amorphous SiO$_{2}$ surface with an OH density of 4.1 nm⁻², tris(dimethylamino)(methyl)silane adsorbed, cell footprint 1.45 nm²
functional: HSE06-D3(BJ)//r2SCAN+rVV10
remark: not checked against measurements; one patch of a glass that a learned potential made; the slab has a lower form
molecular adsorption energy, E(surface + molecule) − E(surface) − E(molecule): -1.28 eV